Calculated properties

Crystal & Theory & Result \\
\hline
the gas-phase addition WO2Cl2 + NH3 → W(NH2O)(OH)Cl2 & ωB97X-D3(BJ) & Hirshfeld charge of the tungsten atom in the product 0.53 e; Hirshfeld charge of the nitrogen atom in the product -0.08 e \\
gas-phase addition reaction of WO₂Cl₂ with H₂ giving WH(O)(OH)Cl₂ & ωB97X-D3(BJ) & Hirshfeld charge of the tungsten atom in the product 0.70 e \\